DFT results

When the hafnium iridium indium boride HfIr12In3B2 in P-4m2, tetragonal (compare: mixture) is calculated with PBEsol, the PBEsol equilibrium volume is 14.40 A^3/atom and the PBEsol formation energy is -0.288 eV/atom.